DFT results

zinc-blende GaAs (space group F-43m), Be on Ga's site, charge -1, no free-carrier scattering, 1e20 defects/cm³ by r²SCAN + T-matrix and Boltzmann transport (remark: this method missed its lab check on dopants that give free carriers) => mean phonon-defect scattering rate τ⁻¹ at 0.5 THz from the mass perturbation VM alone 0.0081 ns⁻¹, mean phonon-defect scattering rate τ⁻¹ at 1 THz from the mass perturbation VM alone 0.14 ns⁻¹, mean phonon-defect scattering rate τ⁻¹ at 1.5 THz from the mass perturbation VM alone 0.86 ns⁻¹, mean phonon-defect scattering rate τ⁻¹ at 2 THz from the mass perturbation VM alone 4.7 ns⁻¹, mean phonon-defect scattering rate τ⁻¹ at 3 THz from the mass perturbation VM alone 38 ns⁻¹, mean phonon-defect scattering rate τ⁻¹ at 4 THz from the mass perturbation VM alone 12 ns⁻¹